- bare Cu(110), reaction C4H9S* → C4H8 + SH* at a full inhibitor layer of butanethiol (bound by BuSH → C4H9S* + ½ H2; 5.6 per nm²), 1.08 nm² cell: r²SCAN+rVV10 (remark: this method missed its lab check on layers' densities and losses; a surface atom is also pulled from its site; other bonds change too) E_rxn, adsorbed final state 1.04 eV, reaction energy ΔE, products fully separated 1.62 eV, ΔE_des (gaseous product) 0.58 eV
- Cu2O(100) with 5.6 bridging OH per nm² (a model of copper's native oxide), carrying the product of O-H* + Ru(dmpd)2 → O-Ru(dmpd)* + Hdmpd, reaction Ru(dmpd)* + H2 → RuH* + Hdmpd, in-plane cell area 1.43 nm²: rev-vdW-DF2//r²SCAN+rVV10 (remark: not checked against measurements; the precursor's own reaction is doubtful; the reference surface relaxed to a lower form) final-state energy with products adsorbed, relative to reactants at infinite separation -0.15 eV, E(separated products) − E(separated reactants) 2.49 eV, ΔEr for non-interacting reactants going to non-interacting products, with the surface annealed 1.80 eV, ΔE_des (gaseous product) 2.64 eV
- amorphous MoO3 with 4.1 OH per nm² (a model of molybdenum's native oxide), carrying the product of O-H* + MoOF4 → O-MoOF3* + HF, reaction MoOF3* + H2 → MoHF3(OH)*, 1.46 nm² cell: r²SCAN+rVV10 (remark: not checked against measurements; one patch of a glass that a learned potential made; the precursor's own reaction is doubtful) final-state energy with products adsorbed, relative to reactants at infinite separation 0.94 eV
- amorphous HfO₂ with 6.7 OH/nm², reaction O-[C3H9Si]* + Y(MeCp)3 → O-Y(MeCp)2* + [C3H9Si]MeCp (Y(MeCp)3 = tris(methylcyclopentadienyl)yttrium) at a full inhibitor layer of (dimethylamino)trimethylsilane (bound by SiMe3(NMe2) + H* → SiC3H9* + C2H7N; 2.5 per nm²), less one molecule per cell,, in-plane cell area 1.19 nm²: HSE06-D3(BJ)//r²SCAN+rVV10 (remark: not checked against measurements; one patch of a glass that a learned potential made) final-state energy with products adsorbed, relative to reactants at infinite separation 0.15 eV, E(separated products) − E(separated reactants) 0.94 eV
- bare TiN(100) slab, reaction Mo(CO)6 → Mo(CO)5* + CO* at a full inhibitor layer of bis(dimethylamino)dimethylsilane (bound by SiMe2(NMe2)2 → SiC4H12N* + C2H6N*; 1.1 per nm²), less one molecule per cell,, in-plane cell area 1.78 nm²: rev-vdW-DF2//r²SCAN+rVV10 (remark: not checked against measurements; its electronic state is in doubt) final-state energy with products adsorbed, relative to reactants at infinite separation -1.84 eV
- amorphous WO3 with 4.1 OH per nm² (a model of tungsten's native oxide), carrying the product of MoO2(acac)2 → MoO2(acac)* + acac*, reaction MoO2(acac)* + H2 → (MoO2(acac)·H2)* (with its H-H bond parted), 1.46 nm² cell: optB88-vdW//r²SCAN+rVV10 (remark: not checked against measurements; one patch of a glass that a learned potential made; other bonds change too; the path was followed in a higher electronic state; the precursor's own reaction is doubtful) final-state energy with products adsorbed, relative to reactants at infinite separation 0.03 eV
- bare NiSi(010), in the setting Pnma, whose b is the shortest axis, reaction [C4H9S]* + MoO2Cl2 → Cl* + [C4H9S]MoO2Cl at a full inhibitor layer of butanethiol (bound by BuSH → C4H9S* + H*; 4.4 per nm²), less one molecule per cell,, 1.13 nm² cell: r²SCAN+rVV10 (remark: not checked against measurements; other bonds change too; the reference layer relaxed to a lower form; the slab has a lower form) final-state energy with products adsorbed, relative to reactants at infinite separation -0.66 eV, E(separated products) − E(separated reactants) 0.15 eV
- β-Si3N4(0001) with 6.0 OH and 6.0 NH per nm², carrying the product of O-H* + RuCpEt(CO)2 → O-Ru(C5H5)(CO)2* + C2H6, reaction Ru(C5H5)(CO)2* + H2 → RuH(C5H5)(CO)2* + H* (with that H on an atom that held the fragment), 1.50 nm² cell: HSE06-D3(BJ)//r²SCAN+rVV10 (remark: not checked against measurements; a product has no bond to the surface, and might desorb; other bonds change too; the slab has a lower form) ΔE, separated reactants → adsorbed products, annealed surface -0.84 eV
- Mo (110), bare, reaction Si(OH)(OtBu)3 → Si(OtBu)3* + OH* (Si(OH)(OtBu)3 = tris(tert-butoxy)(hydroxy)silane) at a full inhibitor layer of (dimethylamino)trimethylsilane (bound by SiMe3(NMe2) → SiC5H14N* + ½ H2; 2.0 per nm²), less one molecule per cell,, in-plane cell area 1.54 nm²: r²SCAN+rVV10 (remark: not checked against measurements) final-state energy with products adsorbed, relative to reactants at infinite separation -1.32 eV
- Pt (111), bare, reaction Ru(cymene)(chd) → C16H21Ru* + H* (by C-H scission; Ru(cymene)(chd) = (1,3-cyclohexadiene)(p-cymene)ruthenium), in-plane cell area 1.07 nm²: rev-vdW-DF2//r²SCAN+rVV10 (remark: not checked against measurements; its electronic state is in doubt) final-state energy with products adsorbed, relative to reactants at infinite separation -2.27 eV
- wurtzite CoO(0001) with 5.7 bridging OH per nm² (a model of cobalt's native oxide), carrying the product of O-H* + Mo(NMe2)4 → O-Mo(NMe2)3* + HNMe2, reaction Mo(NMe2)3* + H2 → MoH(NMe2)2* + HNMe2, in-plane cell area 1.40 nm²: HSE06-D3(BJ)//r²SCAN+rVV10 (remark: not checked against measurements; its electronic state is in doubt; the precursor's own reaction is doubtful; the reference surface relaxed to a lower form) E(separated products) − E(separated reactants) 0.16 eV
- amorphous Ta2O5 with 4.7 OH per nm², reaction MoCl5 → MoCl4* + Cl* at a full inhibitor layer of butanethiol (bound by BuSH + OH* → C4H9S* + H2O; 3.1 per nm²), less one molecule per cell,, 1.27 nm² cell: optB88-vdW//r²SCAN+rVV10 (remark: not checked against measurements; in the adsorbed product the ligand only bridges to the surface; one patch of a glass that a learned potential made; other bonds change too; the inhibitors move aside, over an unknown barrier; the slab has a lower form) final-state energy with products adsorbed, relative to reactants at infinite separation -1.41 eV
- Si0.5Ge0.5(100), with OH on each dimer's Si and H on its Ge, on alternate sides of the row, reaction O-[C3H9Si]* + MoCl5 → O-MoCl4* + [C3H9Si]Cl at a full inhibitor layer of (dimethylamino)trimethylsilane (bound by SiMe3(NMe2) + H* → SiC3H9* + C2H7N; 3.3 per nm²), 1.22 nm² cell: rev-vdW-DF2//r²SCAN+rVV10 (remark: not checked against measurements; one random arrangement of the alloy) E(separated products) − E(separated reactants) -0.64 eV
- Ir (111), bare, reaction Hf(NMe2)4 → C8H23HfN4* + H* (by C-H scission; Hf(NMe2)4 = tetrakis(dimethylamido)hafnium), in-plane cell area 1.02 nm²: r²SCAN+rVV10 (remark: not checked against measurements) ΔE, separated reactants → adsorbed products, annealed surface -4.52 eV
- Si(100)-(2×1) with H-Si-Si-H surface dimers (one H per dimer atom), reaction MoO2(acac)2 → MoO2(acac)* + acac* (opening one of the surface's Si-Si bonds; MoO2(acac)2 = bis(acetylacetonato)dioxomolybdenum), in-plane cell area 2.36 nm²: HSE06-D3(BJ)//r²SCAN+rVV10 (remark: not checked against measurements) final-state energy with products adsorbed, relative to reactants at infinite separation -0.96 eV
- 0.25 ML O(hcp)/Ru(0001) in the (2×2) phase, reaction [C4H9S]* + MoO2Cl2 → Cl* + [C4H9S]MoO2Cl at a full inhibitor layer of butanethiol (bound by BuSH → C4H9S* + ½ H2; 5.7 per nm²), in-plane cell area 1.76 nm²: optB88-vdW//r²SCAN+rVV10 (remark: not checked against measurements) final-state energy with products adsorbed, relative to reactants at infinite separation 1.03 eV, E(separated products) − E(separated reactants) 0.47 eV
- methylated amorphous SiO2 (a model of SiOCH), with 2.8 Si-CH3 and 1.4 OH per nm², carrying the product of Mo(CO)6 → Mo(CO)5* + CO, reaction Mo(CO)5* + H2 → Mo(CO)4(H2)* + CO, in-plane cell area 1.45 nm²: optB88-vdW//r²SCAN+rVV10 (remark: not checked against measurements; one patch of a glass that a learned potential made; the slab may have a lower form) final-state energy with products adsorbed, relative to reactants at infinite separation 1.00 eV, E(separated products) − E(separated reactants) 1.25 eV, ΔE_des (gaseous product) 0.26 eV
- bare cubic TaN(100), distorted, reaction SiMe3(NMe2) → SiMe3* + NMe2* (SiMe3(NMe2) = (dimethylamino)trimethylsilane), 1.54 nm² cell: RPBE//r²SCAN+rVV10 (remark: not checked against measurements; a structure isn't fully relaxed; its electronic state is in doubt; the ideal slab's distortion is peculiar to this cell) final-state energy with products adsorbed, relative to reactants at infinite separation 0.70 eV
- W (110), bare, reaction Hf(NMe2)4 → Hf(NMe2)3* + NMe2* (Hf(NMe2)4 = tetrakis(dimethylamido)hafnium) at a full inhibitor layer of (dimethylamino)dimethyl(3,3,3-trifluoropropyl)silane (bound by SiMe2(C2H4CF3)(NMe2) → SiC6H13NF3* + CH3*; 1.3 per nm²), in-plane cell area 1.48 nm²: rev-vdW-DF2//r²SCAN+rVV10 (remark: not checked against measurements; the inhibitors move aside, over an unknown barrier) final-state energy with products adsorbed, relative to reactants at infinite separation -0.36 eV
- bare NiAl(110), reaction [C4H9S]* + HfCl4 → Cl* + [C4H9S]HfCl3 at a full inhibitor layer of butanethiol (bound by BuSH → C4H9S* + ½ H2; 6.5 per nm²), 0.92 nm² cell: r²SCAN+rVV10 (remark: not checked against measurements) final-state energy with products adsorbed, relative to reactants at infinite separation 0.08 eV
- amorphous Al2O3 with 7.2 OH per nm², reaction Si2H6 → SiH2(SiH3)* + H* (with one of the surface's OH pulled off it and onto the Si, so that the unit has no bond to the surface), 1.11 nm² cell: rev-vdW-DF2//r²SCAN+rVV10 (remark: not checked against measurements; a product has no bond to the surface, and might desorb; one patch of a glass that a learned potential made; the slab has a lower form) final-state energy with products adsorbed, relative to reactants at infinite separation -0.20 eV
- Rh (111), bare, reaction MoCl5 → MoCl4* + Cl* at a full inhibitor layer of butanethiol (bound by BuSH → C4H9S* + ½ H2; 7.0 per nm²), less one molecule per cell,, in-plane cell area 0.99 nm²: r²SCAN+rVV10 (remark: not checked against measurements; includes a rearrangement of the surface; r2SCAN+rVV10's magnetism here may be an artefact; the inhibitors move aside, over an unknown barrier; the reference layer relaxed to a lower form) final-state energy with products adsorbed, relative to reactants at infinite separation -1.18 eV
- hydroxylated hexagonal La2O3(0001), with 10.0 OH per nm², reaction O-H* + HfCp(NMe2)3 → O-Hf(C5H5)(NMe2)2* + HNMe2 (HfCp(NMe2)3 = (cyclopentadienyl)tris(dimethylamido)hafnium), 1.20 nm² cell: optB88-vdW//r²SCAN+rVV10 (remark: not checked against measurements; the slab has a lower form; the surface has many forms, and lower ones may exist) final-state energy with products adsorbed, relative to reactants at infinite separation -1.94 eV, E(separated products) − E(separated reactants) -1.79 eV, ΔE_des (gaseous product) 0.15 eV
- (0001)-oriented 4H-SiC whose topmost Si atoms each carry one OH, reaction O-H* + Ru(PhEt)(Et-chd) → O-Ru(Et-chd)(PhEt·H)* (Ru(PhEt)(Et-chd) = (1-ethyl-1,4-cyclohexadiene)(ethylbenzene)ruthenium), in-plane cell area 0.98 nm²: rev-vdW-DF2//r²SCAN+rVV10 (remark: not checked against measurements; on the hexagonally stacked one of this polytype's two terraces) final-state energy with products adsorbed, relative to reactants at infinite separation 0.91 eV
- hydroxylated ZrO₂(-111) in the monoclinic phase, with 4.5 bridging OH/nm², reaction O-H* + MoO2(acac)2 → O-MoO2(acac)* + Hacac (MoO2(acac)2 = bis(acetylacetonato)dioxomolybdenum), in-plane cell area 1.33 nm²: rev-vdW-DF2//r²SCAN+rVV10 (remark: not checked against measurements) final-state energy with products adsorbed, relative to reactants at infinite separation -2.41 eV, E(separated products) − E(separated reactants) -1.68 eV, ΔE_des (gaseous product) 0.73 eV
- Co (0001), bare, reaction Ru(EtCp)2 → C14H17Ru* + H* (by C-H scission; Ru(EtCp)2 = bis(ethylcyclopentadienyl)ruthenium) at a full inhibitor layer of trimethoxy(propyl)silane (bound by Si(nPr)(OMe)3 → SiC6H15O3* + ½ H2; 1.4 per nm²), in-plane cell area 1.47 nm²: rev-vdW-DF2//r²SCAN+rVV10 (remark: not checked against measurements; the inhibitors move aside, over an unknown barrier) final-state energy with products adsorbed, relative to reactants at infinite separation -0.45 eV
- model Ru native oxide: disordered RuO₂ overlayer on Ru(0001), 3.8 OH per nm², reaction O-H* + Ru(EtCp)2 → O-Ru(EtCp)* + EtCpH (Ru(EtCp)2 = bis(ethylcyclopentadienyl)ruthenium) at a full inhibitor layer of bis(dimethylamino)dimethylsilane (bound by SiMe2(NMe2)2 + H* → SiC4H12N* + C2H7N; 1.9 per nm²), in-plane cell area 1.57 nm²: r²SCAN+rVV10 (remark: not checked against measurements; one patch of a glass that a learned potential made) E(separated products) − E(separated reactants) 1.15 eV